Simulation summary

Compound, Symmetry, Theory, Mass-specific heat of formation −ΔHf/m from the RPA [kJ/g]
NiAl (nickel monoaluminide), P2₁3, derived from the RPA on formation and cohesion (on PBEsol's orbitals), 1.268
BeTi, Pm3̄m, derived from the RPA on formation and cohesion (on PBEsol's orbitals), 0.567